DFT results

Compound & Space group & Functional & Cell volume per atom [Å³/atom] \\
\hline
Y2Tl & P63/mmc & r2SCAN & 28.3 \\